DFT results

Compound  Symmetry  Case  Theory  Result
Ag₂CdSiSeTe₃  Cm, No. 8  V_{Si}× defect, 32 atoms/cell  DFT-HSE06  calculated max. energy gap near EF 0.830 eV; calculated occupied-unoccupied gap 0.000 eV
CaCo2Si2  I4/mmm  (100) surface, 7.7 Å film  DFT-r2SCAN  E_vac − EF 4.10 eV